DFT results

Compound & Symmetry & System & Method & Density of states within about 0.2 eV of the Fermi energy [states/eV per atom] & Average Fermi velocity [10⁵ m/s] \\
\hline
Sc2InN & R-3m & +2% uniaxial strain along [0001], other dimensions held & MN15-L & 0.483 & 4.903 \\
D022 Ni$_{3}$Nb & - & uniaxial strain ε = -1% along [001] & mTASK & 0.369 & 4.537 \\